1. cubic strontium titanium oxide Sr6TiO8 [Fm-3m, cubic], point defect N_O, crystallographic site 24e, x/a = 0.2, y/b = 0, z/c = 0: r2SCAN with HSE06 band edges (remark: further charges may be stable) number of unpaired electrons per defect of charge +3 0.00, number of unpaired electrons per defect of charge 0 1, number of unpaired electrons per defect of charge -1 0.00
2. rhombohedral lithium tantalum oxide LiTaO3 [R3c, rhombohedral], Be_i diffusion, rhombohedral, charge state +2: HSE06 migration barrier in the (0 0 1) plane 0.51 eV
3. Mo2Si [I4/mcm], (100) surface, ending in Mo over Si: r2SCAN directionally averaged tensile surface stress 2.6 N/m
4. rhombohedral ZnPtF6 [R-3, No. 148], Dy incorporated on the Pt sublattice: r2SCAN with HSE06 band edges (remark: further charges may be stable) luminescence band width at room temperature for capture of an electron by the defect with charge 0 0.59 eV
5. In3GaP4 [P-43m], (210) surface, ending in P over 2 In, from the bulk band edges: r2SCAN ionisation energy 5.1 eV
6. HfO2 [Pca21], F on O's site next to Mg on Hf's site: r2SCAN (remark: the host may rearrange around F_O–Mg_Hf(+2); a lower state of F_O–Mg_Hf(+2) may be missing; the host may rearrange around F_O–Mg_Hf(+1)) (+/2+) CTL above the VBM -0.16 eV
7. triclinic ordered Sb2Se2.25S0.75 [P-1, triclinic], point defect V_S, 2i Wyckoff site with reduced coordinates (0.18, 0.94, 0.12): r2SCAN+rVV10 with HSE06 band edges (remark: further charges may be stable) (0/2+) CTL above the VBM 0.85 eV, (0/2+) CTL below the CBM 0.64 eV, (2−/0) CTL above the VBM 1.04 eV, (2−/0) CTL below the CBM 0.45 eV
8. tetragonal Sr2Fe2OSe2F2 [I4/mmm, tetragonal], (001) face, half a layer of Se termination above Fe2O, from the bulk band edges: HSE06 ionisation energy 7.0 eV
9. cubic C [Fd-3m, cubic], Al_C-C_i: HSE06 (remark: another spin is within 0.1 eV) total magnetic moment in charge state -1 0 μ_B
10. α-BeO, V_Be-V_Be: r2SCAN (remark: v_Be–v_Be(-3) may not be converged; v_Be–v_Be can rearrange into a lower defect) (3−/2−) CTL above the VBM 2.38 eV
11. ZnTe [F-43m], interstitial Te: HSE06 luminescence band width at room temperature for capture of an electron by the defect with charge +1 0.23 eV
12. monoclinic CaAlSiN3 [P2_1, monoclinic], (001) face, 2 N termination above AlSi, from the bulk band edges: r2SCAN electron affinity (EA) 3.3 eV